DFT results

According to DFT-PBEsol, the (110) facet of NbMnCoGa (space group F-43m, #216) (6.2 Å thick film) has a density of states within about 0.2 eV of the Fermi energy of 0.837 states/eV per atom, a spin polarization near EF of -24.67 % and a largest local magnetic moment (spin contribution) of 2.982 Bohr magnetons. According to v2-sregTM, the (010) facet of Mo3GeSi5 (space group Imm2, #44) (9.6 Å thick film) has a density of states within about 0.2 eV of the Fermi energy of 0.526 states/eV per atom. At the DFT-r2SCAN level, the (11-20) facet of AgCuZn2 (space group R-3m, #166) (5.5 Å thick film) (remark: doubtful) shows a density of states within about 0.2 eV of the Fermi energy of 0.307 states/eV per atom. According to DFT-HSE06, the (110) facet of AgCu9 (space group P4/mmm, #123) (5.5 Å thick film) (remark: doubtful) has a density of states within about 0.2 eV of the Fermi energy of 0.231 states/eV per atom. According to DFT-PBEsol, the (100) facet of TiCo2Al (space group Imm2, #44) (4.6 Å thick film) has a density of states within about 0.2 eV of the Fermi energy of 0.953 states/eV per atom, a spin polarization near EF of -55.34 % and a largest local magnetic moment (spin contribution) of 0.987 Bohr magnetons. At the DFT (LDA) level, the (100) surface of BaPdSiGe2 (space group I4mm) (6.8 Å film) (remark: doubtful) shows a density of states within about 0.2 eV of the Fermi energy of 0.512 states/eV per atom. At the rev-vdW-DF2 level, the (110) facet of Sr6GeN2 (space group C2/m, #12) (9.5 Å thick film) shows a density of states within about 0.2 eV of the Fermi energy of 0.597 states/eV per atom. According to DFT-PBEsol, the (001) facet of La2Rh2Zn (space group C2/c, #15) (3.8 Å thick film) has a density of states within about 0.2 eV of the Fermi energy of 0.665 states/eV per atom. At the r2SCAN+rVV10 level, the (11-20) facet of Sr2NiCu3Si2 (space group P3m1, #156) (6.1 Å thick film) shows a density of states within about 0.2 eV of the Fermi energy of 0.639 states/eV per atom. According to DFT-HSE06, the (110) facet of Sc5RhAu4 (space group P4/mmm, #123) (9.4 Å thick film) (remark: doubtful) has a density of states within about 0.2 eV of the Fermi energy of 0.534 states/eV per atom. At the MS-B86bl level, the (11-20) surface of MnPtGe (space group P-6m2) (10.6 Å film) shows a density of states within about 0.2 eV of the Fermi energy of 0.501 states/eV per atom, a spin polarization near EF of -24.86 % and a largest local magnetic moment (spin contribution) of 3.946 Bohr magnetons. According to DFT-PBEsol, the (11-20) facet of Sn3P4 (space group R-3m, #166) (6.1 Å thick film) has a density of states within about 0.2 eV of the Fermi energy of 0.411 states/eV per atom. At the rev-vdW-DF2 level, the (110) facet of Au2Al (space group Fm-3m, #225) (12.7 Å thick film) (remark: doubtful) shows a density of states within about 0.2 eV of the Fermi energy of 0.439 states/eV per atom. At the DFT-r2SCAN level, TaMo (space group C2/m) shows a density of states within about 0.2 eV of the Fermi energy of 0.622 states/eV per atom. At the DFT-PBEsol level, the (010) facet of ZrTiN2 (space group C2/m, #12) (4.7 Å thick film) shows a density of states within about 0.2 eV of the Fermi energy of 0.619 states/eV per atom. At the DFT-PBEsol level, the (10-10) facet of Ca3Pd2In3Ge (space group P-62m, #189) (19.7 Å thick film) shows a density of states within about 0.2 eV of the Fermi energy of 0.372 states/eV per atom. At the DFT-HSE06 level, the (11-20) surface of Zr4Sb2AsP (space group P-3m1) (9.6 Å film) shows a density of states within about 0.2 eV of the Fermi energy of 0.344 states/eV per atom. According to BEEF-vdW, Ti2NbCN2 (space group I4mm, #107) has a density of states within about 0.2 eV of the Fermi energy of 0.333 states/eV per atom. At the DFT-HSE06 level, the (100) facet of Lu2Au2In (space group P4/mbm, #127) (3.9 Å thick film) (remark: doubtful) shows a density of states within about 0.2 eV of the Fermi energy of 0.586 states/eV per atom. At the r2SCAN+SOC level, Pt8Ge (space group I4/mmm) shows a density of states within about 0.2 eV of the Fermi energy of 0.962 states/eV per atom. According to vdW-DF, the (110) surface of PdNi3B2 (space group Fmm2) (3.7 Å film) (remark: doubtful: the cells may differ in a second way, such as a distortion that only some of them made, so their differences needn't come from the stated change) has a density of states within about 0.2 eV of the Fermi energy of 0.696 states/eV per atom. According to HISS, Cu3Al (space group P3m1, #156) has a density of states within about 0.2 eV of the Fermi energy of 0.226 states/eV per atom. According to DFT-r2SCAN, the (110) facet of Fe5Sn (space group C2/m, #12) (14.2 Å thick film) has a density of states within about 0.2 eV of the Fermi energy of 0.517 states/eV per atom, a spin polarization near EF of -36.14 % and a largest local magnetic moment (spin contribution) of 3.014 Bohr magnetons. At the MS-B86bl level, L21 ScAu2Al shows a density of states within about 0.2 eV of the Fermi energy of 0.430 states/eV per atom and an average Fermi velocity of 7.505 10⁵ m/s. According to DFT-HSE06, the (10-10) surface of Y3Bi2S (space group P-3m1) (14.6 Å film) (remark: doubtful) has a density of states within about 0.2 eV of the Fermi energy of 0.331 states/eV per atom. At the DFT-HSE06 level, the (010) facet of Mg3In2Ga (space group Cmmm, #65) (6.8 Å thick film) shows a density of states within about 0.2 eV of the Fermi energy of 0.457 states/eV per atom. According to DFT-r2SCAN, the (101) facet of Sr6Sb3O2 (space group I4/mmm, #139) (9.7 Å thick film) has a density of states within about 0.2 eV of the Fermi energy of 0.768 states/eV per atom. At the MS-PBEl level, Co4Ni (space group C2/m, #12) shows a density of states within about 0.2 eV of the Fermi energy of 0.880 states/eV per atom, a spin polarization near EF of -68.45 % and a largest local magnetic moment (spin contribution) of 1.823 Bohr magnetons. According to DFT (LDA), the (101) facet of HfMoN (space group P4/nmm, #129) (8.8 Å thick film) has a density of states within about 0.2 eV of the Fermi energy of 0.669 states/eV per atom. According to MS-PBEl, the (010) surface of YZr5N6 (space group C2/m) (9.7 Å film) has a density of states within about 0.2 eV of the Fermi energy of 0.328 states/eV per atom. At the DFT-r2SCAN level, the (101) facet of TaNi4Al5 (space group P4/mmm, #123) (11.2 Å thick film) shows a density of states within about 0.2 eV of the Fermi energy of 0.455 states/eV per atom. At the DFT-HSE06 level, the (110) facet of FeCo2Ni (space group P4mm, #99) (7.0 Å thick film) shows a density of states within about 0.2 eV of the Fermi energy of 0.359 states/eV per atom, a spin polarization near EF of -44.05 % and a largest local magnetic moment (spin contribution) of 3.335 Bohr magnetons.